LaYTi2O6 (space group P-3m1, no. 164) by MACE-MPA-0 (machine-learned potential) → lowest Γ-point phonon frequency excluding acoustic modes (imaginary reported as negative) 60.50 1/cm
CuP2 (space group P21/c, no. 14), +1.6% uniaxial strain along [010] by PBEsol → lowest Γ-point phonon frequency excluding acoustic modes (imaginary reported as negative) 92.48 1/cm